Computed values

With rev-vdW-DF2, we obtain for SiCl₃OCH(CH₃)₂(ads) → SiCl₂OCH(CH₃)₂(ads) + Cl(ads) on Ti₅Si₃(0001) with mixed Si/Ti termination (remark: this method missed its lab check; the program warned about an electronic state; an earlier saddle may be higher; further bonds break past the saddle; the top lies below the separated reactants or products) an activation energy from the adsorbed reactant of -0.03 eV and an apparent activation energy relative to the gas-phase reactant of -2.59 eV.
Calculations on the vapor-phase ligand metathesis of HfH₃F with AlH₃ giving HfH₄ and AlH₂F with ωB97X-D3(BJ) yield a length of the first reactant's hafnium–fluorine bond undergoing reaction of 1.89 Å, a Mayer bond order of the reacting Hf-F bond in the first reactant of 1.04, a Hirshfeld atomic charge on hafnium in reactant 1 of 0.81 e, an Al–H interatomic distance for the bond undergoing reaction in the second reactant of 1.59 Å, an Al–H Mayer bond order in the second reactant (reacting bond) of 0.95 and an Al Hirshfeld charge (reactant 2) of 0.49 e.
With PBEsol on HSE06 geometries, we obtain for C on O's site next to Ti on Hf's site in monoclinic HfO2 in P21/c (charge +1, spin 1/2, on the O site with 3 Hf at a mean 2.08 Å, about C1 symmetry, nucleus: Hf with 7 O at 2.02 to 2.34 Å, 3.12 Å from the atom with the most spin) (remark: hardly checked against measurements for such a metal; this charge is never the stable one; the isotropic part lacks core polarization) an isotropic component of the ¹⁷⁷Hf hyperfine tensor of 19.9 MHz and a dipolar ¹⁷⁷Hf hyperfine coupling constant T (A∥ = a_iso + 2T) of 2.43 MHz.
With LAK + Boltzmann transport with a constant relaxation time, we obtain for LuPdGe in No. 44 (r2SCAN-optimized geometry with lattice parameters a < c < b) (remark: the same calculation in r2SCAN missed its lab check on Hall coefficients for a constant mean free path; so anisotropic that a polycrystal's value can lie far from the mean) an ordinary low-field Hall coefficient R_H for B ∥ a at 295 K (negative for electrons) of 6.20 ×10⁻¹⁰ m³/C, a weak-field ordinary Hall coefficient at 295 K with the magnetic field along the b axis of 13.6 ×10⁻¹⁰ m³/C, a low-field ordinary R_H (295 K, H ∥ c) of 8.35 ×10⁻¹⁰ m³/C and an ordinary R_H at 295 K (low-field limit, directional average, negative if electron-like) of 9.39 ×10⁻¹⁰ m³/C.